crystal	space group	theory	mean bond length between the Zr site and its 5 nearest neighbours [angstrom]
Na2ZrO3 (sodium zirconate)	C2/c	DFT (r2SCAN)	2.060